Computed values

r2SCAN+rVV10 gives zinc blende AlN with Li on 8.33% of the cation sites and Ta on 8.33% of the cation sites (stress-free, one quasi-random Al40Li4Ta4N48 cell) (remark: not checked against measurements) an energy above the wurtzite phase of 12.7 meV per formula unit.
DFT-LDA predicts that magnesium and tungsten co-doped AlN, hexagonal BN-like polymorph with planarity enforced, 6.25% and 2.08% of cation sites respectively (fully relaxed Al44Mg3WN48 supercell, one special quasi-random structure) (remark: not checked against measurements) has an energy above the wurtzite phase of 133.8 meV per formula unit.
HSE06 on r2SCAN+rVV10 geometries gives yttrium-doped AlN, rocksalt phase, doping level 25% of cation sites (fully relaxed Al36Y12N48 supercell, one special quasi-random structure) (remark: the same calculation in r2SCAN+rVV10 missed its lab check) an energy above the wurtzite phase of 159.2 meV per formula unit.
r2SCAN+rVV10 predicts that Sr+Ti co-substituted rocksalt AlN (cation-site fractions: 8.33% Sr, 8.33% Ti) (fully relaxed Al40Sr4Ti4N48 supercell, one special quasi-random structure) (remark: this method missed its lab check) has an energy above the wurtzite phase of 378.8 meV per formula unit.
r2SCAN+rVV10 predicts that sphalerite-type Zn0.67Mg0.33O with S on 2.08% of the anion positions (fully relaxed Zn32Mg16O47S supercell, one special quasi-random structure) (remark: not checked against measurements) has an energy above the wurtzite phase of 26.9 meV per formula unit.
r2SCAN meta-GGA predicts that magnesium and germanium co-doped AlN, hexagonal BN-like polymorph with planarity enforced, 25% and 25% of cation sites respectively (fully relaxed Al24Mg12Ge12N48 supercell, one special quasi-random structure) (remark: not checked against measurements) has an energy above the wurtzite phase of 276.1 meV per formula unit.
DFT-LDA gives Na/In co-doped zinc-blende ZnO (16.7% Na and 16.7% In, as fractions of cation sites) (fully relaxed Zn32Na8In8O48 supercell, one special quasi-random structure) (remark: not checked against measurements) an energy above the wurtzite phase of 5.1 meV per formula unit.
HSE06 on r2SCAN+rVV10 geometries gives lithium and tantalum co-doped GaN, hexagonal BN-like polymorph with planarity enforced, 4.17% and 4.17% of cation sites respectively (fully relaxed Ga44Li2Ta2N48 supercell, one special quasi-random structure) (remark: not checked against measurements) an energy above the wurtzite phase of 385.5 meV per formula unit.
DFT-LDA predicts that lithium and aluminum co-doped ZnO, hexagonal BN-like polymorph with planarity enforced, 16.7% and 16.7% of cation sites respectively (fully relaxed Zn32Li8Al8O48 supercell, one special quasi-random structure) (remark: not checked against measurements) has an energy above the wurtzite phase of 67.6 meV per formula unit.
HSE06 on r2SCAN+rVV10 geometries predicts that Be+Si co-substituted rocksalt GaN (cation-site fractions: 16.7% Be, 16.7% Si) (fully relaxed Ga32Be8Si8N48 supercell, one special quasi-random structure) (remark: the same calculation in r2SCAN+rVV10 missed its lab check) has an energy above the wurtzite phase of 905.5 meV per formula unit.
DFT (PBEsol) predicts that rock salt AlN with B on 4.17% of the cation sites and Gd on 4.17% of the cation sites (stress-free, one quasi-random Al44B2Gd2N48 cell) (remark: the same calculation in r2SCAN+rVV10 missed its lab check) has an energy above the wurtzite phase of 285.4 meV per formula unit.
DFT-LDA gives Li+Sc co-substituted rocksalt ZnO (cation-site fractions: 16.7% Li, 16.7% Sc) (fully relaxed Zn32Li8Sc8O48 supercell, one special quasi-random structure) (remark: the same calculation in r2SCAN+rVV10 missed its lab check) an energy above the wurtzite phase of -20.0 meV per formula unit.
DFT (PBEsol) predicts that Zn/Hf co-doped zinc-blende Al0.75Sc0.25N (4.17% Zn and 4.17% Hf, as fractions of cation sites) (fully relaxed Al32Sc12Hf2Zn2N48 supercell, one special quasi-random structure) (remark: not checked against measurements) has an energy above the wurtzite phase of 100.3 meV per formula unit.
HSE06 on r2SCAN+rVV10 geometries predicts that Na+Al co-substituted rocksalt ZnO (cation-site fractions: 8.33% Na, 8.33% Al) (fully relaxed Zn40Na4Al4O48 supercell, one special quasi-random structure) (remark: the same calculation in r2SCAN+rVV10 missed its lab check) has an energy above the wurtzite phase of 165.6 meV per formula unit.
DFT (PBEsol) predicts that zinc blende GaN with Dy on 4.17% of the cation sites (stress-free, one quasi-random Ga46Dy2N48 cell) (remark: not checked against measurements) has an energy above the wurtzite phase of 17.2 meV per formula unit.
HSE06 on r2SCAN+rVV10 geometries gives Zn/Zr co-doped zinc-blende Al0.75Sc0.25N (4.17% Zn and 4.17% Zr, as fractions of cation sites) (fully relaxed Al32Sc12Zr2Zn2N48 supercell, one special quasi-random structure) (remark: not checked against measurements) an energy above the wurtzite phase of 113.1 meV per formula unit.
HSE06 on r2SCAN+rVV10 geometries gives layered hexagonal GaN (layers constrained to be planar) doped with 18.8% Mg on the cation sublattice and charge-compensated by 6.25% vacancies on the N sublattice (fully relaxed Ga39Mg9N45 supercell, one special quasi-random structure) (remark: not checked against measurements; a structure wasn't relaxed in its final electronic state; a structure has almost no gap, so the k-mesh may be too coarse) an energy above the wurtzite phase of 341.8 meV per formula unit.
DFT-LDA predicts that Mg/Zr co-doped zinc-blende AlN (25% Mg and 25% Zr, as fractions of cation sites) (fully relaxed Al24Mg12Zr12N48 supercell, one special quasi-random structure) (remark: not checked against measurements) has an energy above the wurtzite phase of -23.5 meV per formula unit.
DFT-LDA gives magnesium and tantalum co-doped GaN, hexagonal BN-like polymorph with planarity enforced, 16.7% and 8.33% of cation sites respectively (fully relaxed Ga36Mg8Ta4N48 supercell, one special quasi-random structure) (remark: not checked against measurements) an energy above the wurtzite phase of 306.8 meV per formula unit.
HSE06 on r2SCAN+rVV10 geometries predicts that zinc blende ZnS with Mg on 50% of the cation sites (stress-free, one quasi-random Zn24Mg24S48 cell) (remark: not checked against measurements) has an energy above the wurtzite phase of 6.9 meV per formula unit.
HSE06 on r2SCAN+rVV10 geometries gives lithium and yttrium co-doped ZnO, hexagonal BN-like polymorph with planarity enforced, 16.7% and 16.7% of cation sites respectively (fully relaxed Zn32Li8Y8O48 supercell, one special quasi-random structure) (remark: not checked against measurements) an energy above the wurtzite phase of 71.6 meV per formula unit.
HSE06 on r2SCAN+rVV10 geometries predicts that layered hexagonal (held flat) Al0.75Sc0.25N with Ca on 8.33% of the cation sites and Hf on 8.33% of the cation sites (stress-free, one quasi-random Al28Sc12Hf4Ca4N48 cell) (remark: not checked against measurements) has an energy above the wurtzite phase of 76.7 meV per formula unit.
r2SCAN+rVV10 predicts that vacancy-compensated Sc-doped zinc-blende Zn0.67Mg0.33O (Sc on 12.5% and vacancies on 6.25% of cation sites) (fully relaxed Zn23Mg16Sc6O48 supercell, one special quasi-random structure) (remark: not checked against measurements) has an energy above the wurtzite phase of 17.9 meV per formula unit.
r2SCAN+rVV10 predicts that cerium-doped, cation-deficient ZnO, hexagonal BN-like polymorph with planarity enforced, 4.17% dopant and 4.17% compensating vacancies on cation sites (fully relaxed Zn44Ce2O48 supercell, one special quasi-random structure) (remark: not checked against measurements) has an energy above the wurtzite phase of 114.4 meV per formula unit.
DFT (PBEsol) gives ZB ZnO:Na (Na on 8.33% of cation sites, compensating V_O on 4.17% of O sites) (fully relaxed Zn44Na4O46 supercell, one special quasi-random structure) (remark: not checked against measurements) an energy above the wurtzite phase of 17.0 meV per formula unit.
r2SCAN+rVV10 gives rock salt AlN with Li on 8.33% of the cation sites and P on 8.33% of the cation sites (stress-free, one quasi-random Al40Li4P4N48 cell) (remark: this method missed its lab check) an energy above the wurtzite phase of 221.9 meV per formula unit.
HSE06 on r2SCAN+rVV10 geometries gives indium and yttrium co-doped AlN, hexagonal BN-like polymorph with planarity enforced, 4.17% and 4.17% of cation sites respectively (fully relaxed Al44In2Y2N48 supercell, one special quasi-random structure) (remark: not checked against measurements) an energy above the wurtzite phase of 236.6 meV per formula unit.
DFT (PBEsol) gives rock salt GaN with P on 2.08% of the anion sites (fully relaxed Ga48PN47 supercell) (remark: the same calculation in r2SCAN+rVV10 missed its lab check) an energy above the wurtzite phase of 876.3 meV per formula unit.
DFT (PBEsol) predicts that Sr/Ge co-doped zinc-blende GaN (8.33% Sr and 8.33% Ge, as fractions of cation sites) (fully relaxed Ga40Sr4Ge4N48 supercell, one special quasi-random structure) (remark: not checked against measurements) has an energy above the wurtzite phase of 2.6 meV per formula unit.
r2SCAN+rVV10 predicts that ZnO in the layered hexagonal phase constrained to stay flat, with S replacing 8.33% of the anions (fully relaxed Zn48O44S4 supercell) (remark: not checked against measurements) has an energy above the wurtzite phase of 151.5 meV per formula unit.
DFT-LDA predicts that rock salt Al0.67Sc0.33N with Hf on 8.33% of the cation sites and C on 8.33% of the anion sites (stress-free, one quasi-random Al28Sc16Hf4C4N44 cell) (remark: the same calculation in r2SCAN+rVV10 missed its lab check) has an energy above the wurtzite phase of -11.7 meV per formula unit.
r2SCAN+rVV10 gives sphalerite-type ZnO with S on 4.17% of the anion positions (fully relaxed Zn48O46S2 supercell) (remark: not checked against measurements) an energy above the wurtzite phase of 16.2 meV per formula unit.